Within LAK ΔSCF on r2SCAN geometries, a Ti atom (bonded to 3 N at 2.04 to 2.10 Å and 2 O at 2.12 to 2.19 Å; 3.8 Å from the defect's centre; in the electrode's outer plane that the polarization points towards) at Cl on O's site (1.6 Å into the orthorhombic Hf0.5Zr0.5O2 from the electrode's outer plane that the polarization points towards) in a stack of orthorhombic Hf0.5Zr0.5O2 between TiN(111) electrodes (remark: atoms' shifts narrowly missed their lab check; one small model of the interface; includes a wider rearrangement of the stack; atoms move off their sites; the stack's own moments are left out) is found to have a core-level Ti 2p binding-energy shift (relative to the same atom without the defect) of -0.19 eV.
Titanium at the silicon position adjacent to nitrogen at the carbon position in 4H-silicon carbide (4H polytype, charge +1, on the C site with 4 Si at 1.88 to 1.90 Å and the Si site with 4 C at 1.88 to 1.89 Å, atom: Ti with 3 C at 1.98 to 2.01 Å and 1 N at 2.03 Å, part of the defect) was studied in PBEsol ΔSCF on r2SCAN geometries (remark: such values missed their lab check, which had only other elements), where its core-level Ti 2p binding-energy shift (relative to Ti on Si's site at charge 0) equals 0.81 eV.